Compound & Symmetry & Theory & Result \\
\hline
dithallium oxide (Tl$_2$O) & P4$_2$/mnm & r2SCAN with spin-orbit coupling & band gap calculated with r2SCAN including spin-orbit coupling 0.34 eV \\
TeSe2 & P-3m1 & r2SCAN with spin-orbit coupling & band gap calculated with r2SCAN including spin-orbit coupling 0.00 eV; r2SCAN topological gap 0.00 eV \\
thallium bismuth diselenide (TlBiSe$_2$) & R$\bar{3}$m & r2SCAN with spin-orbit coupling & band gap calculated with r2SCAN including spin-orbit coupling 0.05 eV \\
thallium scandium selenide TlScSe$_2$ & R$\bar{3}$m & r2SCAN with spin-orbit coupling & band gap calculated with r2SCAN including spin-orbit coupling 0.73 eV \\
barium tin iodide BaSnI & R$\bar{3}$m & r2SCAN with spin-orbit coupling & band gap calculated with r2SCAN including spin-orbit coupling 0.00 eV; r2SCAN topological gap 0.00 eV \\
intermetallic KGaPb$_2$ & P4/mmm & r2SCAN with spin-orbit coupling & band gap calculated with r2SCAN including spin-orbit coupling 0.00 eV; r2SCAN topological gap 0.00 eV \\
Cu$_2$SiTe$_3$ & Imm2 & r2SCAN with spin-orbit coupling & band gap calculated with r2SCAN including spin-orbit coupling 0.00 eV; r2SCAN topological gap 0.00 eV \\
PbSn$_2$SeS$_2$ & I4/mmm & r2SCAN with spin-orbit coupling & band gap calculated with r2SCAN including spin-orbit coupling 0.24 eV; r2SCAN topological gap 0.24 eV \\
BaAu$_2$Po$_2$ & Imm2 & r2SCAN with spin-orbit coupling & band gap calculated with r2SCAN including spin-orbit coupling 0.23 eV; r2SCAN topological gap 0.23 eV \\
strontium lead arsenide SrPb$_2$As$_2$ & P$\bar{3}$m1 & r2SCAN with spin-orbit coupling & band gap calculated with r2SCAN including spin-orbit coupling 0.07 eV \\
bismuth tin telluride Bi$_2$Sn$_2$Te$_5$ & P$\bar{3}$m1 & r2SCAN with spin-orbit coupling & band gap calculated with r2SCAN including spin-orbit coupling 0.07 eV \\
NbAs2 & C2/m & r2SCAN with spin-orbit coupling & band gap calculated with r2SCAN including spin-orbit coupling 0.00 eV; r2SCAN topological gap 0.00 eV \\
Bi$_2$Po$_2$Te & P$\bar{3}$m1 & r2SCAN with spin-orbit coupling & band gap calculated with r2SCAN including spin-orbit coupling 0.00 eV \\
tetragonal InTe & I4/mcm & r2SCAN with spin-orbit coupling & band gap calculated with r2SCAN including spin-orbit coupling 0.00 eV; r2SCAN topological gap 0.00 eV \\
lutetium niobium nitride LuNbN$_2$ & P6$_3$/mmc & r2SCAN with spin-orbit coupling & band gap calculated with r2SCAN including spin-orbit coupling 0.23 eV \\
ThCuAsO & P4/nmm & r2SCAN with spin-orbit coupling & band gap calculated with r2SCAN including spin-orbit coupling 0.00 eV \\